DFT results

We ran one-shot HSE06 on r²SCAN+rVV10 orbitals and geometries on a free-standing (211) slab of antipolar orthorhombic (Pbca) Hf₀.₅Zr₀.₅O₂ with 5 cation layers ((hkl) in the 10.0 × 5.2 × 5.1 Å cell setting, Hf/Zr ordered in alternate planes, in-plane ε_xx = ε_yy = -1.5%, no adsorbates) (remark: not checked against measurements; the k-mesh can miss a band edge) and found that its EA (bulk band edge, higher-vacuum-level surface) is 2.65 eV and its electron affinity from the bulk CBM at the surface with the lower vacuum level is 2.59 eV.
We ran HSE06 on r²SCAN+rVV10 geometries on a Pca2_1 HfO₂ (101) slab in vacuum (8 cation layers) (P along c, 2 F⁻ adsorbed on the P+ surface and 2 F substituting for O on the P− surface per 36 Å²) (remark: not checked against measurements; it may have no barrier to the lower form; only metastable; the k-mesh can miss a band edge) and found that its EA (bulk band edge, positive polar face) is 2.59 eV and its electron affinity of the P− face measured from the bulk E_C is 2.04 eV.
We ran one-shot HSE06 on r²SCAN+rVV10 orbitals and geometries on a free-standing (111) film of 5 cation layers cut from non-polar orthorhombic (Pbcn) ZrO2 (indexed on a 5.0 × 5.6 × 5.2 Å cell, with 2 × (O replaced by NH) on each face per 48 Å² cell) (remark: not checked against measurements; the Pbcn crystal isn't quite a minimum; it may have no barrier to the lower form; sensitive to the arrangement of H; only metastable; the k-mesh can miss a band edge) and found that its E_ea relative to the bulk conduction-band edge (mean of both sides) is 1.35 eV.
When a free-standing brookite TiO₂ nanosheet with (111) faces and 4 cation layers (orientation given for a 9.2 × 5.4 × 5.1 Å bulk cell, each surface carrying 4 adsorbed HF per 74 Å²) is calculated with one-shot HSE06 on r²SCAN+rVV10 orbitals and geometries (remark: not checked against measurements; sensitive to the arrangement of H; one-shot gaps come out too wide in this compound; the k-mesh can miss a band edge), the mean electron affinity of the two faces is 4.48 eV and the computed energy band gap (counting any surface states) is 4.43 eV.